Computed values

## monoclinic Ni<sub>3</sub>Y<sub>4</sub>Zn(20-1) slab (space group Pm), spin-paired calculation
r²SCAN results
surface energy: 1.23 J/m2

## ThAl4C4 (space group I4/m), (110) surface
r²SCAN results
surface energy: 1.76 J/m2

## orthorhombic CaMgTl (space group Pnma)
r2SCAN+rVV10 results
shear elastic modulus: 20 GPa
elastic modulus (E): 51 GPa

## Sc4GeS3 (space group I4/mmm)
r2SCAN+rVV10 results
calculated E<sub>gap</sub>: 0.00 eV

## orthorhombic CoO<sub>6</sub>TeW (space group P2<sub>1</sub>2<sub>1</sub>2)
r2SCAN+U+rVV10 results
ΔH<sub>f</sub>: -1.64 eV per atom

## tetragonal perovskite HfO<sub>3</sub>Sr, Mn<sub>Hf</sub>
r2SCAN, against HSE06's band edges results
donor ionisation energy (E<sub>C</sub> − E<sub>D</sub>): 4.93 eV
acceptor level above the VBM: 3.01 eV
deepest defect transition level, from the nearer of the VBM and CBM: 2.71 eV

## trigonal BaBi<sub>2</sub>O<sub>6</sub> (space group P-31m)
r2SCANh results
calculated direct band gap: 2.81 eV
calculated fundamental gap including spin–orbit effects: 2.78 eV
calculated density: 6.95 g cm⁻³
ΔE vs. competing phases: -5 meV per atom
experimental value: optical gap 2.6 eV (diffuse reflectance), optical gap 1.93 eV (diffuse reflectance)

## monoclinic Ca<sub>2</sub>O<sub>8</sub>Zr<sub>3</sub> (space group C2/m)
SCAN results
total magnetic moment per atom: 0.00 μB/atom

## rhombohedral Bi<sub>2</sub>GeSe<sub>4</sub> (space group R3m)
vdW-DF-cx results
ΔH<sub>f</sub>: -0.32 eV per atom

## WC-type NV(10-10) slab
GGA-PBEsol results
surface energy: 3.52 J/m2

## hexagonal Al<sub>6</sub>Pt<sub>4</sub>Sm (space group P-6m2), Li<sub>i</sub>
r²SCAN results
remark: 4f moments left out
Li–host binding energy for a single guest atom: -1.44 eV
voltage for inserting one lithium atom: -1.44 V
effective volume of one added lithium atom: 8.4 Å³
M<sub>tot</sub>(host cell + one Li atom) − M<sub>tot</sub>(host cell): 0.00 μB

## SrZr(BO3)2 (space group R-3)
HSE results
calculated direct band gap: 6.53 eV
calculated density: 4.01 g cm⁻³
ΔE vs. competing phases: -5 meV per atom

## cubic Cl<sub>15</sub>CoZr<sub>6</sub> (space group Im-3m)
r2SCAN+rVV10 results
atomic volume: 23.9 A^3/atom

## trigonal CNb<sub>2</sub> (space group P-3m1), Si in dilute solid solution
r²SCAN results
heat of solution of silicon on the carbon sublattice: 1.52 eV
ΔH<sub>sol</sub>(Si on C site) at saturation: 3.49 eV
volume change per Si atom substituting for C: 10.2 Å³

## DyMg4O(BO3)3 (space group Cm)
the free ion's multiplets results
300 K effective moment of the f-block ion in the free-ion limit: 10.6 μB

## orthorhombic NSiV<sub>3</sub> (space group Cmcm)
r²SCAN results
total magnetic moment per atom: 0.00 μB/atom

## monoclinic Te<sub>5</sub>Tl<sub>2</sub> (space group C2/m)
r2SCAN+rVV10 results
calculated density: 7.07 g cm⁻³
ΔE vs. competing phases: 11 meV per atom
cohesive energy: 2.58 eV per atom

## PbBiS2F (space group P4/nmm)
r2SCAN+rVV10 results
atomic volume: 22.5 A^3/atom

## monoclinic AuBi<sub>2</sub>Rb (space group P2/m)
r2SCAN+rVV10 results
calculated density: 8.41 g cm⁻³
cohesive energy: 2.70 eV per atom
N(E<sub>F</sub>): 0.22 per eV per atom

## orthorhombic GeSc (space group Cmcm)
r²SCAN results
average vacancy-set energy: 1.78 eV

## Pb3Bi2Se6 (space group R-3m)
G0W0 from r2SCAN results
calculated E<sub>g</sub>^G₀W₀: 0.83 eV

## MgCd24Be7O32 (space group Cm)
HSE results
total magnetic moment per atom: 0.00 μB/atom

## tetragonal CaLiSb(111) slab (space group P4/nmm)
r2SCAN+rVV10 results
surface energy: 0.74 J/m2

## orthorhombic CaPbSr (space group Pnma)
r²SCAN results
energy separation to the next band at the valence band maximum: 0.43 eV